formula	space group	system	theory	result
Ba2Pt2In	C2/c	(010) surface, 12.4 Å film	r2SCAN meta-GGA	average nearest-neighbor distance 2.878 Å; distance between the top and bottom atomic planes of the slab 11.34 Å; smallest interatomic separation 2.628 Å
(100) monoclinic Zr6MoAg surface	C2/m, monoclinic	7.0 Å thick	r2SCAN meta-GGA	average nearest-neighbor distance 2.877 Å; distance between the top and bottom atomic planes of the slab 4.740 Å; smallest interatomic separation 2.781 Å
NiTa2S6	C2/m	sheet, 2 layers	r2SCAN+D3(BJ)	average nearest-neighbor distance 2.317 Å; z_max − z_min of the atomic positions 9.402 Å; mean layer spacing 5.898 Å
(110) tetragonal Nb5Ir4Pd surface	P4/mmm, tetragonal	4.0 Å thick	r2SCAN meta-GGA	average nearest-neighbor distance 2.633 Å; distance between the top and bottom atomic planes of the slab 2.498 Å; smallest interatomic separation 2.596 Å